According to DFT-PBE, a sheet of Hf4SeS3Te4 (-2% biaxial strain in its plane) has a density of states N(E) averaged over approximately E_F ± 0.2 eV of 0.245 states/eV per atom.

At the LAK level, Hf₂Au₃Ga₃ [Amm2, #38] shows a density of states N(E) averaged over approximately E_F ± 0.2 eV of 0.449 states/eV per atom.